First-principles data

1. HI adsorbed on Rh(111) precovered with 7.0 Cl per nm², 1.01 nm² cell: optB88-vdW//rev-vdW-DF2 (remark: the same calculation in rev-vdW-DF2 missed its lab check on clean surfaces; an adsorbed state may be short-lived) adsorption energy (negative if bound) -0.43 eV, change in adsorption energy from the clean surface (positive if weaker) 0.34 eV
2. AlMe2(OiPr) adsorbed on Ge(100)-(2×1), with one Cl on each dimer atom, coverage 0.78 per nm², intact: rev-vdW-DF2//r2SCAN+rVV10 (remark: not checked against measurements; counts from the monomer, though the vapour can be largely dimers; at best metastable, as a reacted form is lower in r2SCAN+rVV10) adsorption energy (negative if bound) -0.43 eV
3. adsorbed CH3CH(CH3)NCH2 on Al-terminated NiAl(100): optB88-vdW//rev-vdW-DF2 (remark: the same calculation in rev-vdW-DF2 missed its lab check) adsorption energy (negative if bound) -2.85 eV, formation energy (against CH4(g), NH3(g) and H2(g)) 1.26 eV
4. SiH4 adsorbed on Si-terminated CoSi2(111) precovered with 1.8 PF3 per nm², 1.12 nm² cell: rev-vdW-DF2 (remark: this method missed its lab check on clean surfaces) adsorption energy (negative if bound) -0.25 eV, change in adsorption energy from the clean surface (positive if weaker) -0.04 eV